Calculated properties

Crystal & System & Functional & Remark & Result \\
\hline
single gas-phase pair of neutral Te and W atoms & lowest-energy state found, with respect to the isolated atoms & scalar-relativistic CCSD(T) & not checked against measurements; lacks spin-orbit coupling, which matters here & pair potential V(r) at r = 1.8 Å 7.015 eV; pair potential V(r) at r = 2.4 Å -3.093 eV \\
an isolated pair of neutral Li and Cu atoms & lowest electronic state found, relative to the separate atoms & scalar-relativistic r2SCAN & not checked against measurements & pair potential V(r) at r = 1.3 Å 2.902 eV; pair potential V(r) at r = 1.4 Å 1.393 eV; pair potential V(r) at r = 1.5 Å 0.317 eV; pair potential V(r) at r = 1.6 Å -0.461 eV; pair potential V(r) at r = 1.8 Å -1.414 eV \\
an isolated pair of neutral Cs and Re atoms & lowest electronic state found, relative to the separate atoms & scalar-relativistic CCSD(T) & not checked against measurements; lacks spin-orbit coupling, which matters here & pair potential V(r) at r = 2.4 Å 1.414 eV; pair potential V(r) at r = 2.6 Å 0.785 eV \\
an isolated pair of neutral Ne and Ru atoms & lowest electronic state found, relative to the separate atoms & scalar-relativistic CCSD(T) & not checked against measurements & pair potential V(r) at r = 2 Å 1.254 eV; pair potential V(r) at r = 2.2 Å 0.633 eV; pair potential V(r) at r = 2.4 Å 0.338 eV; pair potential V(r) at r = 2.6 Å 0.186 eV; pair potential V(r) at r = 2.8 Å 0.103 eV; pair potential V(r) at r = 3 Å 0.056 eV \\
an isolated pair of neutral Li and Xe atoms & lowest electronic state found, relative to the separate atoms & scalar-relativistic LDA & not checked against measurements & pair potential V(r) at r = 0.35 Å 947.2 eV; pair potential V(r) at r = 0.4 Å 686.5 eV; pair potential V(r) at r = 0.45 Å 514.2 eV; pair potential V(r) at r = 0.5 Å 393.4 eV; pair potential V(r) at r = 0.6 Å 237.8 eV; pair potential V(r) at r = 0.7 Å 148.1 eV \\
an isolated pair of neutral Sb atoms & lowest electronic state found, relative to the separate atoms & scalar-relativistic r2SCAN & not checked against measurements & pair potential V(r) at r = 0.35 Å 9517.2 eV; pair potential V(r) at r = 0.4 Å 6652.7 eV; pair potential V(r) at r = 0.45 Å 4834.6 eV; pair potential V(r) at r = 0.5 Å 3588.1 eV; pair potential V(r) at r = 0.6 Å 2034.1 eV; pair potential V(r) at r = 0.7 Å 1191.8 eV \\
single gas-phase pair of neutral Fe and Tl atoms & lowest-energy state found, with respect to the isolated atoms & scalar-relativistic MP2 & not checked against measurements; lacks spin-orbit coupling, which matters here & pair potential V(r) at r = 1 Å 182.5 eV; pair potential V(r) at r = 1.1 Å 118.6 eV; pair potential V(r) at r = 1.2 Å 78.50 eV; pair potential V(r) at r = 1.3 Å 52.72 eV; pair potential V(r) at r = 2 Å 2.152 eV; pair potential V(r) at r = 2.2 Å 0.649 eV \\
an isolated pair of neutral F and In atoms & lowest electronic state found, relative to the separate atoms & scalar-relativistic ωB97M-V & not checked against measurements & pair potential V(r) at r = 1.1 Å 42.86 eV; pair potential V(r) at r = 1.2 Å 23.95 eV; pair potential V(r) at r = 1.3 Å 11.94 eV; pair potential V(r) at r = 1.4 Å 4.470 eV; pair potential V(r) at r = 1.5 Å -0.074 eV; pair potential V(r) at r = 1.6 Å -2.771 eV \\
single gas-phase pair of neutral As and Hg atoms & lowest-energy state found, with respect to the isolated atoms & scalar-relativistic PBE0 & not checked against measurements & pair potential V(r) at r = 0.35 Å 9076.0 eV; pair potential V(r) at r = 0.4 Å 6250.8 eV; pair potential V(r) at r = 0.45 Å 4417.3 eV; pair potential V(r) at r = 0.5 Å 3152.4 eV; pair potential V(r) at r = 0.6 Å 1663.4 eV; pair potential V(r) at r = 0.7 Å 947.5 eV \\
an isolated pair of neutral Sc and Se atoms & lowest electronic state found, relative to the separate atoms & scalar-relativistic LDA & not checked against measurements & pair potential V(r) at r = 2 Å -5.024 eV \\
single gas-phase pair of neutral Ge and In atoms & lowest-energy state found, with respect to the isolated atoms & scalar-relativistic MP2 & not checked against measurements & pair potential V(r) at r = 0.8 Å 460.8 eV; pair potential V(r) at r = 0.9 Å 285.5 eV; pair potential V(r) at r = 1 Å 175.4 eV; pair potential V(r) at r = 1.1 Å 108.5 eV; pair potential V(r) at r = 1.2 Å 68.06 eV; pair potential V(r) at r = 1.3 Å 43.22 eV \\
single gas-phase pair of neutral O and Ga atoms & lowest-energy state found, with respect to the isolated atoms & scalar-relativistic Hartree-Fock & not checked against measurements & pair potential V(r) at r = 0.9 Å 59.54 eV; pair potential V(r) at r = 1 Å 34.91 eV; pair potential V(r) at r = 1.1 Å 19.39 eV; pair potential V(r) at r = 1.2 Å 9.836 eV; pair potential V(r) at r = 1.3 Å 4.230 eV; pair potential V(r) at r = 1.4 Å 1.144 eV \\
an isolated pair of neutral Mg and Ni atoms & lowest electronic state found, relative to the separate atoms & scalar-relativistic r2SCAN & not checked against measurements & pair potential V(r) at r = 0.45 Å 902.5 eV; pair potential V(r) at r = 0.5 Å 662.6 eV; pair potential V(r) at r = 0.6 Å 380.3 eV; pair potential V(r) at r = 0.7 Å 231.1 eV; pair potential V(r) at r = 0.8 Å 141.0 eV; pair potential V(r) at r = 0.9 Å 84.88 eV \\
an isolated pair of neutral Ge and Mo atoms & lowest electronic state found, relative to the separate atoms & scalar-relativistic r2SCAN & not checked against measurements & pair potential V(r) at r = 0.3 Å 8508.6 eV; pair potential V(r) at r = 0.35 Å 5724.0 eV; pair potential V(r) at r = 0.4 Å 3959.1 eV; pair potential V(r) at r = 0.45 Å 2845.9 eV; pair potential V(r) at r = 0.5 Å 2098.1 eV; pair potential V(r) at r = 0.6 Å 1104.7 eV \\
an isolated pair of neutral O and Cr atoms & lowest electronic state found, relative to the separate atoms & scalar-relativistic Hartree-Fock & not checked against measurements & pair potential V(r) at r = 0.9 Å 39.37 eV; pair potential V(r) at r = 1 Å 23.38 eV; pair potential V(r) at r = 1.1 Å 13.71 eV; pair potential V(r) at r = 1.2 Å 7.544 eV; pair potential V(r) at r = 1.3 Å 3.643 eV; pair potential V(r) at r = 1.4 Å 1.406 eV \\
single gas-phase pair of neutral Na and Sb atoms & lowest-energy state found, with respect to the isolated atoms & scalar-relativistic Hartree-Fock & not checked against measurements & pair potential V(r) at r = 0.5 Å 1087.4 eV; pair potential V(r) at r = 0.6 Å 626.7 eV; pair potential V(r) at r = 0.7 Å 389.3 eV; pair potential V(r) at r = 0.8 Å 252.5 eV; pair potential V(r) at r = 0.9 Å 159.8 eV; pair potential V(r) at r = 1 Å 101.0 eV \\
an isolated pair of neutral Ba and Bi atoms & lowest electronic state found, relative to the separate atoms & scalar-relativistic LDA & not checked against measurements; lacks spin-orbit coupling, which matters here & pair potential V(r) at r = 1.2 Å 175.9 eV; pair potential V(r) at r = 1.3 Å 121.2 eV; pair potential V(r) at r = 1.4 Å 84.44 eV; pair potential V(r) at r = 1.5 Å 59.04 eV; pair potential V(r) at r = 1.6 Å 41.05 eV; pair potential V(r) at r = 1.8 Å 19.29 eV \\
single gas-phase pair of neutral Na and Se atoms & lowest-energy state found, with respect to the isolated atoms & scalar-relativistic ωB97M-V & not checked against measurements & pair potential V(r) at r = 1.1 Å 39.66 eV; pair potential V(r) at r = 1.2 Å 26.80 eV; pair potential V(r) at r = 1.3 Å 18.42 eV; pair potential V(r) at r = 1.4 Å 12.62 eV; pair potential V(r) at r = 1.5 Å 8.421 eV; pair potential V(r) at r = 1.6 Å 5.328 eV \\
an isolated pair of neutral He and Ti atoms & lowest electronic state found, relative to the separate atoms & scalar-relativistic MP2 & not checked against measurements & pair potential V(r) at r = 0.25 Å 717.0 eV; pair potential V(r) at r = 0.3 Å 485.7 eV; pair potential V(r) at r = 0.35 Å 337.1 eV; pair potential V(r) at r = 0.4 Å 239.4 eV; pair potential V(r) at r = 0.45 Å 174.1 eV; pair potential V(r) at r = 0.5 Å 129.5 eV \\
single gas-phase pair of neutral Co and Rb atoms & lowest-energy state found, with respect to the isolated atoms & scalar-relativistic PBE0 & not checked against measurements & pair potential V(r) at r = 2 Å 1.099 eV; pair potential V(r) at r = 2.2 Å 0.169 eV; pair potential V(r) at r = 2.4 Å -0.394 eV \\
single gas-phase pair of neutral Tc and Pb atoms & lowest-energy state found, with respect to the isolated atoms & scalar-relativistic LDA & not checked against measurements; lacks spin-orbit coupling, which matters here & pair potential V(r) at r = 1.1 Å 187.4 eV; pair potential V(r) at r = 1.2 Å 122.6 eV; pair potential V(r) at r = 1.3 Å 80.39 eV; pair potential V(r) at r = 1.4 Å 52.52 eV; pair potential V(r) at r = 1.5 Å 34.08 eV; pair potential V(r) at r = 1.6 Å 21.68 eV \\
single gas-phase pair of neutral Tl and Pb atoms & lowest-energy state found, with respect to the isolated atoms & scalar-relativistic PBE0 & not checked against measurements & pair potential V(r) at r = 1 Å 429.1 eV; pair potential V(r) at r = 1.1 Å 275.9 eV \\
single gas-phase pair of neutral In and W atoms & lowest-energy state found, with respect to the isolated atoms & scalar-relativistic MP2 & not checked against measurements; lacks spin-orbit coupling, which matters here; less sure, as one determinant describes the pair poorly & pair potential V(r) at r = 1.8 Å 9.258 eV \\
an isolated pair of neutral Sc and Cr atoms & lowest electronic state found, relative to the separate atoms & scalar-relativistic LDA & not checked against measurements & pair potential V(r) at r = 1.8 Å -2.343 eV; pair potential V(r) at r = 2 Å -2.232 eV \\